* monoclinic Y3Sc2InN6 (Cm, No. 8): r2SCAN hole mass (harmonic mean over directions) 0.660 m_e